{"compound": "Hf2ZrS6", "system": "nanosheet, in-plane εxx = εyy = -1%", "method": "PBEsol", "IP [eV]": 6.23}
{"compound": "WSSe", "system": "nanosheet, in-plane εxx = εyy = -0.75%", "method": "HSE06", "remark": "doubtful", "IP [eV]": 6.11}
{"compound": "ZnCl2", "system": "nanosheet", "method": "HSE06@PBE", "IP [eV]": 8.86}
{"compound": "HfSnS2Se2", "system": "nanosheet, uniaxial strain εxx = +1%, x ∥ shortest lattice vector", "method": "HSEsol", "remark": "doubtful", "IP [eV]": 6.45}
{"compound": "BiCl3", "system": "sheet, on the lattice of YCl3", "method": "LDA", "IP [eV]": 7.72}
{"compound": "HgZnCl4", "system": "nanosheet, +3% in-plane uniaxial strain perpendicular to the shortest lattice vector, other dimensions fixed", "method": "PBE", "IP [eV]": 7.60}
{"compound": "W2MoTe2SSe3", "system": "nanosheet, in-plane εxx = εyy = -1.5%", "method": "PBEsol", "remark": "doubtful", "IP [eV]": 4.96}
{"compound": "GeSb2Se4", "system": "nanosheet, -1% in-plane uniaxial strain perpendicular to the shortest lattice vector", "method": "RPBE", "remark": "doubtful", "IP [eV]": 4.69}